First-principles data

With PET-OMat-S (machine-learned potential), we obtain for monoclinic Co2 Cr3 Fe2 in #8 a formation energy from the elements of 0.11 eV per atom.

Calculations on monoclinic Ag3 Sn5 in #8 with DFT-PBEsol yield a formation energy from the elements of 0.03 eV per atom.

With SevenNet-l3i5 (machine-learned potential), we obtain for orthorhombic Ir5 Ni1 in #65 a formation energy from the elements of 0.00 eV per atom.

Calculations on monoclinic Cr1 Na2 O4 Sc1 in #10 with optB88-vdW (remark: doubtful: it includes the strain energy of another functional's geometry) yield a formation energy from the elements of -2.79 eV per atom.

With TM, we obtain for Mn4CoCu7Al4 in P-43m (remark: doubtful: it includes the strain energy of another functional's geometry) a formation energy from the elements of -0.16 eV per atom.

Calculations on orthorhombic C5 Cr1 Mo2 W2 in #38 with DFT-r2SCAN yield a formation energy from the elements of -0.11 eV per atom.

Calculations on rhombohedral Ga2 Ru3 V3 in #160 with DFT (LDA) (remark: doubtful: it includes the strain energy of another functional's geometry) yield a formation energy from the elements of -0.34 eV per atom.

With PBE+U, we obtain for rhombohedral Fe2 Ni3 O8 V1 in #166 a formation energy from the elements of -1.69 eV per atom.